Simulation summary

At the HSE06 hybrid DFT level, a (001)-oriented film of MgRuO4 (about 8 Å thick ({101} on the underlying tetragonal axes), with Se for the outermost O) (remark: doubtful) shows an electron affinity of 5.68 eV. According to DFT (PBEsol), the Y2TeSe (11-20) surface (No. 194) (4.1 Å film) has a DOS near E_F (about ±0.2 eV) of 0.767 states/eV per atom.